r²SCAN predicts that an O atom (bonded to 3 In; 3.75 Å from the defect) at an O vacancy holding one H (charge +1; as H on metal; the missing O was bonded to 1 In, 2 Ga and 1 Zn; nearest metals Zn at 2.0 Å, Ga at 2.2 Å, In at 2.3 Å, Zn at 3.3 Å and Ga at 3.4 Å) in non-crystalline InGaZnO4 (remark: not checked against measurements; a learned potential made the glass; includes a lasting rearrangement of the glass; without the cell's charged background, about 0.2 eV higher per unit of positive charge; with the core hole its sign may differ) has an initial-state O 1s binding-energy shift (relative to its element's mean in the defect-free film) of -0.49 eV and an initial-state O 1s binding-energy shift (relative to the same atom without the defect) of 0.04 eV. rev-vdW-DF2 gives an ordered monolayer of the thiol C10H5F17S (R-SH → RS* + ½ H2, R = 1H,1H,2H,2H-perfluorodecyl) on clean Mo(110) (molecules packed at 2.86 per nm², 1 to a cell) a number of gauche bonds in the tails of 0 per cell, a mean number of bonds to the surface of 3 per molecule and a mean bond length from the molecule's S to the surface's Mo of 2.47 Å. optB88-vdW//rev-vdW-DF2 predicts that the reaction Rh(chd)* → Rh* + chd* on Rh(211) (chd: 1,3-cyclohexadiene) (remark: the same calculation in rev-vdW-DF2 missed its lab check) has an activation barrier from the adsorbed reactant of 0.81 eV. RPBE on rescaled r2SCAN geometries gives an added oxygen atom in amorphous Ta4N5 (in one cell, at the highest saddle of the easiest endless path, with nearby atoms Ta 1.96, Ta 2.05, Ta 2.11, N 2.15 Å away, without zero-point energy) (remark: not checked against measurements; for H in metallic glasses such barriers are mostly above the measured ones; a learned potential made the glass) an activation energy of permeation (per atom, from triplet O2 gas) of -0.95 eV. r2SCAN ΔSCF on r2SCAN+rVV10 geometries gives a C atom (bonded to 2 O and C, and to O of the surface) of intact adsorbed acetic acid on bare m-ZrO2(-111) surface (adsorbed at an areal density of 0.75/nm²) (remark: not checked against measurements; at best metastable, as a reacted form is lower) a core-level C 1s binding-energy shift (relative to C bonded to 2 O and C in gaseous AcOH) of -0.81 eV, an initial-state part of the C 1s shift (relative to C bonded to 2 O and C in gaseous AcOH) of 1.33 eV and a final-state (screening) part of the C 1s shift (relative to C bonded to 2 O and C in gaseous AcOH) of -2.14 eV. transition-state theory on optB88-vdW//r2SCAN+rVV10 gives MoOCl4 adsorbed on a full inhibitor layer of butylphosphonic acid (bound by BuPO3H2 + OH* → PC4H10O3* + H2O; 3.4 per nm²) on a-SiO2 with a surface OH coverage of 4.1 per nm² (supercell area 1.45 nm², p_gas = 10 Pa) (remark: not checked against measurements; one patch of a glass that a learned potential made; the slab has a lower form; with estimated vibrations) a log10 of the equilibrium fractional coverage by the intact molecule, ignoring reactions (400 °C) of -6.8. HISS gives P on Si's site near the interface of HfO2/SiO2 on Si0.75Ge0.25(001) strained to Si (3.1 Å below interface 1 on the Si0.75Ge0.25 side, top SiO2/Si0.75Ge0.25(001) interface) (remark: one site in one model; shallow levels aren't counted) a stable charge across the gap of Si0.75Ge0.25 of 1 e. r2SCAN-D4//ωB97X-D3(BJ) gives the gas-phase dissociative electron attachment e⁻ + SiH2Ph → SiHPh + H⁻ (remark: not checked against measurements) a thermochemical threshold energy at 0 K of 2.37 eV. LAK on r2SCAN geometries gives a Zn atom (bonded to 4 O at 1.92 to 2.13 Å) in amorphous 5:1:3 indium-gallium-zinc oxide (sample 2, generated by quenching, no defect introduced) (remark: such values missed their lab check; a learned potential made the glass) a quadrupole coupling C_Q of ⁶⁷Zn of 22.4 MHz. ωB97M-V//ωB97X-D3(BJ) gives gaseous HfCl2(OPh) (name: dichloro(phenoxo)hafnium) (remark: not checked against measurements) an adiabatic ionization energy of 7.14 eV. ωB97X-D3(BJ) gives gaseous GeF2Cl2⁺ (doublet, cation of: dichlorodifluorogermane) a Hirshfeld charge on the Ge atom of 0.75 e, a Hirshfeld charge on each F atom of -0.12 e, a Hirshfeld charge on each Cl atom of 0.25 e, a Hirshfeld spin population on the Ge atom of 0.01, a Hirshfeld spin population on each F atom of 0.00 and a Hirshfeld spin population on each Cl atom of 0.50. r2SCAN+rVV10 predicts that one H2O molecule in H-containing amorphous SiBCN (8 at.% H, simulated as Si28B24N54C8H10) (at rest in the lowest-energy site of one cell, centered 1.9 Å from the nearest atom of the pristine glass, shortest contact O–B 1.61 Å) (remark: the glass is a bond-switching model; for the intact gas, which may also react with the glass) has a harmonic wavenumber of the guest with the glass held still (7th highest mode) of 450 cm-1, a harmonic wavenumber of the guest with the glass held still (8th highest mode) of 330 cm-1 and a harmonic wavenumber of the guest with the glass held still (9th highest mode) of 300 cm-1.